Calculated properties

r2SCAN+rVV10 predicts that amorphous Si15Sb9Te76 (remark: a learned potential made the glass) has a density of 5.12 g/cc.